Computed values

HfAl₄C₄ (space group P3̄m1), temperature: 300, bands: hse06, doping: 20 by Boltzmann transport at a constant relaxation time (r²SCAN's bands fitted to HSE06's, with spin-orbit coupling) => constant-relaxation-time thermoelectric power for 10²⁰ electrons/cm³ at room temperature -150 μV/K, inertial (conductivity) effective mass at room temperature with 10²⁰ electrons/cm³ 0.38 m₀, Nv*K* for electrons (n = 10²⁰ cm⁻³, T = 300 K) 6.4, (S²σ)_max for electron doping (CRTA, τ = 10 fs, T = 300 K) 17.4 μW/(cm K²), best-axis power factor S²σ at optimal electron doping at room temperature for a relaxation time of 10 fs 26.1 μW/(cm K²), ratio of the maximum n-type power factor along the best axis to the worst-axis power factor at the same carrier concentration and 300 K 43.3
NbPtAl (space group F4̄3m), temperature: 300, bands: hse06, doping: 20 by Boltzmann transport at a constant relaxation time (r²SCAN's bands fitted to HSE06's, with spin-orbit coupling) => constant-relaxation-time thermoelectric power for 10²⁰ electrons/cm³ at room temperature -67 μV/K, inertial (conductivity) effective mass at room temperature with 10²⁰ electrons/cm³ 0.22 m₀, Nv*K* for electrons (n = 10²⁰ cm⁻³, T = 300 K) 3.3, (S²σ)_max for electron doping (CRTA, τ = 10 fs, T = 300 K) 7.0 μW/(cm K²), best-axis power factor S²σ at optimal electron doping at room temperature for a relaxation time of 10 fs 7.0 μW/(cm K²), ratio of the maximum n-type power factor along the best axis to the worst-axis power factor at the same carrier concentration and 300 K 1.0
NaNbTe₂ (space group P6₃/mmc), temperature: 300, doping: 20 by a constant relaxation time in r²SCAN with spin-orbit coupling => constant-relaxation-time thermoelectric power for 10²⁰ electrons/cm³ at room temperature -193 μV/K, S (p-type, 10²⁰ cm⁻³, 300 K, constant τ) 163 μV/K
Cs₂InRhTe₂Se₂ (space group R3̄m), temperature: 300, doping: 20 by a constant relaxation time in r²SCAN with spin-orbit coupling => constant-relaxation-time thermoelectric power for 10²⁰ electrons/cm³ at room temperature -176 μV/K, S (p-type, 10²⁰ cm⁻³, 300 K, constant τ) 101 μV/K
Rb₁₃Ag₂P₅ (space group P6₃/mmc), temperature: 300, doping: 20 by a constant relaxation time in r²SCAN with spin-orbit coupling => constant-relaxation-time thermoelectric power for 10²⁰ electrons/cm³ at room temperature -26 μV/K, S (p-type, 10²⁰ cm⁻³, 300 K, constant τ) 258 μV/K
KZr₂N₃ (space group P3̄m1), temperature: 300, doping: 20 by a constant relaxation time in r²SCAN with spin-orbit coupling => constant-relaxation-time thermoelectric power for 10²⁰ electrons/cm³ at room temperature -186 μV/K, S (p-type, 10²⁰ cm⁻³, 300 K, constant τ) 236 μV/K
half-Heusler ZrNiSn (space group F-43m), temperature: 300, doping: 20 by a constant relaxation time in r²SCAN with spin-orbit coupling => constant-relaxation-time thermoelectric power for 10²⁰ electrons/cm³ at room temperature -178 μV/K, S (p-type, 10²⁰ cm⁻³, 300 K, constant τ) 237 μV/K